DFT results

Within DFT-HSE06, Li2FeNiO4 (I-4m2) is found to have a largest spin moment on one atom of 3.857 μB. Within PET-OMat-S (machine-learned potential), a (0001)-oriented surface of C40 TaSi2 (P6_422) (10.9 Å thick film) is found to have a surface energy of 1.96 J/m2. monoclinic In2GaAlN4 (Pm) was studied in PET-OMAD-S (machine-learned potential), where its shear modulus (Hill average) equals 74.86 GPa, its Young's modulus (Hill average) equals 193.9 GPa, its energy of mixing from Ga3AlN4 and In3AlN4 in the Pm structure equals -2.480 meV/atom, its Poisson's ratio (Hill average) equals 0.295, its Vickers hardness (empirical estimate) equals 11.30 GPa and its longitudinal speed of sound in a polycrystal equals 6.509 km/s. A (110)-oriented surface of cubic HfCoSi (F-43m) (4.1 Å thick film) was studied in r²SCAN+rVV10, where its density of states within about 0.2 eV of the Fermi level equals 0.836 states/eV per atom, its spin polarisation near the Fermi level equals 10.87 % and its largest spin moment on one atom equals 0.097 μB. A (110)-oriented surface of B20 NiSi (9.5 Å thick film) was studied in r²SCAN+rVV10, where its theoretical band gap equals 0.00 eV. In the lab, bulk NiSi (Pnma) shows a band gap of 0 eV (metallic, no gap). Within PW91, monoclinic Al3GaO6 (Pm) (remark: doubtful: it includes the strain energy of another functional's geometry) is found to have an energy of formation of -2.74 eV/atom. Within DFT-r2SCAN, a neutral H interstitial defect in CuAu-type NiPt (32-atom simulation cell, Pt-rich chemical potentials) (remark: doubtful: it includes the strain energy of another functional's geometry) is found to have a defect formation energy of 0.29 eV. Within DFT-PBEsol, a neutral Mg monovacancy in tetragonal MgY2Ge2 (P4/mbm) (30 atoms per supercell) is found to have a density of states within about 0.4 eV of the Fermi level of 0.411 states/eV per atom.